DFT results

Cl in fcc Rh (at the Σ7 (321)[-111] STGB), substitutional (Rh replaced), solute loading 3.7 atoms per nm²; DFT (r2SCAN) (remark: the solute changed the boundary's structure); nearest-neighbour Cl–Rh spacing (minimum) 2.34 Å; q_Bader(Cl solute) -0.41 e; Δδ_n (normal expansion, relative to clean GB) 0.13 Å